First-principles data

Sc-Pd-Al compound Sc4Pd9Al24 [P-1, #2] | r²SCAN | Sc 3d projected DOS at the Fermi level (states/eV per Sc atom): 0.57 | Pd 4d projected DOS at the Fermi level (states/eV per Pd atom): 0.086 | Al 3p projected DOS at the Fermi level (states/eV per Al atom): 0.16